Simulation summary

Cs4Pd2TeSe3 (space group Pm) / hybrid DFT (HSE06) (remark: doubtful: the cell and its end members may not have kept one structure) / excess enthalpy over a mechanical mixture of Pbam Cs2PdTe2 and Pbam Cs2PdSe2: 7.220 meV per atom